Simulation summary

When a surface O atom (bonded to 3 Al, and to Si of the adsorbate; 0.1 Å above the adsorbate-free surface's top heavy atom) beside intact adsorbed SiF2 on bare α-Al2O3(0001) (coverage 0.73 per nm²) is calculated with HSE06 ΔSCF on r2SCAN+rVV10 geometries (remark: its lab check passed, but had no case like this; partly dissociated, with a bond stretched by over 18%; at best metastable, as a reacted form is lower), the BE(O 1s) relative to E_vac of the surface prior to adsorption (single-line experimental calibration) is 536.83 eV and the EB(O 1s) − EB(substrate O 1s) is 1.59 eV.

When the complex formed by phosphorus replacing silicon and aluminum replacing silicon in sinoite (Si2N2O) (charge +1, spin 1/2, about C1 symmetry, nucleus: Al with 1 O at 1.74 Å and 3 N at 1.79 to 1.92 Å, part of the defect, 1.92 Å from the atom with the most spin) is calculated with HSE06, the ²⁷Al nuclear quadrupole coupling constant (NQCC) is 10.8 MHz, the quadrupolar asymmetry parameter ηQ is 0.89, the atomic spin population (Voronoi partitioning) is -0.004 electrons, the l = 0 projected spin population in the atom's PAW sphere is -0.003 electrons, the local p-channel spin population (PAW-sphere projection) is -0.006 electrons and the d contribution to the site's PAW-sphere spin magnetisation is 0.001 electrons.

We ran r2SCAN on a Zn atom (bonded to 4 O; 3.75 Å from the defect) at an O vacancy (charge 0; the missing O was bonded to 2 Ga and 1 Zn; nearest metals Zn at 1.5 Å, Ga at 1.9 Å, Ga at 2.4 Å, Zn at 3.2 Å and Zn at 3.4 Å) in amorphous Ga-Zn oxide (Ga:Zn = 1:2) (remark: such values missed their lab check; a learned potential made the glass) and found that its ⁶⁷Zn quadrupole coupling C_Q (eQV_zz/h) is 31.9 MHz and its ηQ is 0.53.

When the reactant complex of the gas-phase ligand exchange HfHF3 + BH3 → HfH2F2 + BH2F (singlet) is calculated with PBE0-D3(BJ)//ωB97X-D3(BJ) (remark: not checked against measurements), the relative enthalpy ΔH at 298 K (isolated reactants taken as zero) is -212.7 kJ mol⁻¹.